Calculated properties

In the lab, HgS (cinnabar, P3121) shows a longitudinal speed of sound of 2.4 km/s and a transverse speed of sound of 1.27 km/s. wurtzite mercuric sulfide in P6₃mc was studied in vdW-DF3-opt1, where its VRH shear modulus G equals 13.19 GPa, its Young's modulus (Voigt–Reuss–Hill average) equals 36.78 GPa, its energy relative to the P3221 phase equals 37.74 meV atom⁻¹, its isotropic Poisson ratio (VRH) equals 0.394, its longitudinal wave velocity of the polycrystalline aggregate equals 3.184 km/s and its transverse sound velocity vt of the polycrystalline aggregate equals 1.330 km/s.

Within r2SCAN+rVV10, ordered Ta₀.₂Nb₀.₈N in R3̄m (under an applied pressure of 6 GPa) is found to have a D(E) averaged from about 0.2 eV below to about 0.2 eV above EF of 0.444 states/eV per atom.